First-principles data

r2SCAN+rVV10 and HSE06 predicts that Ba2MnSe3 [Pnma] has a static permittivity of 11.1.

r2SCAN meta-GGA predicts that B2O5Zn2 [P-1] has a static permittivity of 11.3.

r2SCAN meta-GGA gives Cs2CdCr4O14·2H2O [P-1] a static permittivity of 6.1.

r2SCAN meta-GGA predicts that B3Be3F4NaO9Sr3 [R3m] has a static permittivity of 8.2.

r2SCAN+U and HSE06 gives Ca2MgFeSi4O12 [C2] a static permittivity of 8.7.

r2SCAN and r2SCAN+rVV10 predicts that SbOF3 [P-1] has a static permittivity of 5.5.

r2SCAN meta-GGA predicts that C4K3N4O2Re [P-1] has a static permittivity of 5.1.

r2SCAN and HSE06 gives AlNiS7Sm3 [P63] a static permittivity of 14.6.

r2SCAN meta-GGA predicts that genthelvite (Be3O12SSi3Zn4) has a static permittivity of 6.4.

r2SCAN meta-GGA predicts that AlBaH5 [Pna21] has a static permittivity of 15.4.

r2SCAN meta-GGA predicts that In4O12Sn3 [P1] has a static permittivity of 17.3.

r2SCAN meta-GGA predicts that skutterudite IrP3 [Im-3] has a static permittivity of 15.9.

r2SCAN and r2SCAN+rVV10 predicts that hexagonal In2S4Zn [P-3m1] has a static permittivity of 10.5.

r2SCAN+rVV10 and HSE06 predicts that Al2Cl8Eu [P2/c] has a static permittivity of 4.6.

r2SCAN meta-GGA gives AgBiO6Sr3 [R-3c] a static permittivity of 15.3.

r2SCAN meta-GGA gives B8O [Cm] a static permittivity of 7.0.

r2SCAN+U and HSE06 predicts that Sr2FeTaO6 [P21/c] has a static permittivity of 37.9.

r2SCAN+U and HSE06 predicts that B2NiO16S4 [C2/c] has a static permittivity of 4.7.

r2SCAN meta-GGA gives BaBiClO6Se2 [Cmc21] a static permittivity of 21.8.

r2SCAN meta-GGA predicts that LuScO3 [P63cm] has a static permittivity of 15.9.

r2SCAN and r2SCAN+rVV10 predicts that O7SeTe2 [Pmn21] has a static permittivity of 14.1.

r2SCAN meta-GGA gives CaO2Zn [Pnma] a static permittivity of 19.9.

r2SCAN meta-GGA gives RbLuO2 [R-3m] a static permittivity of 14.4.

r2SCAN+U and HSE06 gives BaF4OV [Fdd2] a static permittivity of 13.2.

r2SCAN meta-GGA gives Cu2CdSiTeS3 [Cm] a static permittivity of 10.6.

r2SCAN meta-GGA gives CaCuScSe3 [P21/m] a static permittivity of 17.4.

r2SCAN meta-GGA gives K2O4S [Pnma] a static permittivity of 6.2. In the lab, it shows a static permittivity of 5.9 (298 K, at 60 MHz).

r2SCAN and r2SCAN+rVV10 gives MgZn3Te4 [I-42m] a static permittivity of 9.5.

r2SCAN and r2SCAN+rVV10 gives BaCaSe4Sr2 [P2/m] a static permittivity of 11.8.

r2SCAN meta-GGA predicts that SrCaGe [Pnma] has a static permittivity of 24.4.

r2SCAN meta-GGA predicts that AlCaO6ScSi [C2] has a static permittivity of 9.7.

r2SCAN and r2SCAN+rVV10 gives AuK2P [Cmcm] a static permittivity of 11.2.